Simulation summary

rhombohedral La<sub>6</sub>Ru<sub>2</sub>RhAu (R3) by r²SCAN → stiffness coefficient c<sub>33</sub> 54.6 GPa
monoclinic FeH<sub>2</sub>P<sub>2</sub>O<sub>7</sub> (C2/c), at a temperature of 600 K by r2SCAN+U → ω at 90% κ<sub>ph</sub> accumulation (100 nm grains) 251 cm⁻¹
tetragonal Pd<sub>2</sub>AuGa (P4/mmm), Mössbauer hyperfine parameters of 197Au by r²SCAN → Mössbauer quadrupole splitting of gold 0.04 mm/s, gold electric field gradient (V<sub>zz</sub>) 0.38 ×10²¹ V/m², asymmetry parameter η of the Au EFG tensor 0.00
VCuAu (P4/nmm), 197Au Mössbauer spectrum by r²SCAN → Mössbauer quadrupole splitting of gold -0.19 mm/s
hexagonal Mg<sub>14</sub>NbBi (P-6m2) by r²SCAN → number of interstitial electrons per formula unit 0.31
triclinic Mg<sub>3</sub>Si<sub>4</sub>O<sub>10</sub>(OH)<sub>2</sub> (P-1), at a temperature of 300 K by r2SCAN+rVV10 → phonon thermal conductivity along the a axis 24 W/(m·K), phonon thermal conductivity along b 25 W/(m·K); vs experiment: thermal conductivity 11.5 W/(m K) (talc, in the basal plane, parallel to cleavage plane, average)
Fe6RhPt5 (Immm) by r2SCAN+SOC → μ<sub>orb</sub> of Rh (spins ∥ b) 0.029 μB, m<sub>orb</sub>(Rh) for M ∥ a 0.040 μB
rock-salt BaSe (Fm-3m), N on Se's site by r2SCAN+rVV10 with HSE06 band edges → unpaired electron count at charge +3 2
NaNd2IrO6 (P21/c) by r²SCAN → iridium electric field gradient (V<sub>zz</sub>) 28.0 ×10²¹ V/m², asymmetry parameter η of the Ir EFG tensor 0.14
P63/mmc CuS(0001) on Imm2 Cu2GeTe3(101) by r2SCAN+rVV10 → separation work 0.83 J m-2, smallest cross-interface atomic separation 2.35 Å
Cu2GaRuO4 (P-3m1) by r²SCAN → depth of the opposite-spin VBM below the overall VBM 0.30 eV, fully spin-polarised energy range at the bottom of the conduction band 0.71 eV
tetragonal Rb<sub>3</sub>CrF<sub>7</sub> (P4/mbm) by r2SCAN+SOC → magnetic anisotropy energy density 0.18 MJ/m³, anisotropy energy E<sub>ani</sub> 0.21 meV per magnetic atom